Computed values

Formula; Space group; Method; Remark; net spin moment [μ_B/atom]
CaTe2O5; P21/c; r2SCAN+rVV10; -; 0.00
Ti2Au; I4/mmm; r2SCAN; -; 0.00
SrLa₄ON₄; I4/mmm, tetragonal; r2SCAN; -; 0.00
Sm₄NiCd; F4̄3m, cubic; r2SCAN; 4f moments left out; 0.00
MgZn₃S₄; I4̄2m, tetragonal; r2SCAN; -; 0.00
Na3In2Sb3; Cmcm; r2SCAN+rVV10; -; 0.00
sodium stannate trihydrate (Na₂Sn(OH)₆); R3̄, rhombohedral; r2SCAN+rVV10; -; 0.00
Sc₃GeSe₂; Immm, orthorhombic; r2SCAN+rVV10; -; 0.00
V₅Ge₃; P6₃/mcm, hexagonal; r2SCAN+rVV10; the magnetic order is undecided; 0.19
WRu2Be; Fm-3m; r2SCAN; -; 0.00
SrRe2O8; P-3m1; r2SCAN; -; 0.00
WReB; Fmmm, orthorhombic; r2SCAN; -; 0.00
2H-TaSe2; P63/mmc; optB86b-vdW; -; 0.00
ZrW31; Fm-3m; r2SCAN; -; 0.00
K₃LiPtO₄; C2/c, monoclinic; HSE06; the magnetic order is undecided; 0.00
skutterudite LaRu₄Sb₁₂; -; r2SCAN; -; 0.00
Ca3Pd7B2; R-3m; r2SCAN; -; 0.00
Pd₆Ag₂S; Fm3̄m, cubic; HSE06; -; 0.00
Ti₂In₂N; R3̄m, rhombohedral; r2SCAN+rVV10; -; 0.00
La8MgHf15Ir16; P-4m2; r2SCAN; -; 0.00
Zn₂SiSe₄; I4̄, tetragonal; r2SCAN; -; 0.00
Y₃Ga₃Si; Imm2, orthorhombic; r2SCAN; the magnetic order is undecided; 0.11
Zr₃InS; Cmcm, orthorhombic; r2SCAN; -; 0.00
ZnMo₂O₄; Fd3̄m, cubic; r2SCAN+U; -; 0.00
CdTi4N3; P63/mmc; r2SCAN; -; 0.00
CaPtGe₂; Immm, orthorhombic; r2SCAN; -; 0.00
molybdenum dibromide dioxide (MoO₂Br₂); Cc, monoclinic; r2SCAN+D4; -; 0.00
Y₂MgTe₄; R3̄m, rhombohedral; r2SCAN+rVV10; -; 0.00
PbLaO₂Cl; I4mm, tetragonal; r2SCAN+rVV10; -; 0.00
CuGe₅₃; F4̄3m, cubic; r2SCAN; -; 0.00
Li₃Ca₃In₈; Immm, orthorhombic; r2SCAN+rVV10; -; 0.00
MgRuO4; P2/c; r2SCAN+rVV10; -; 0.00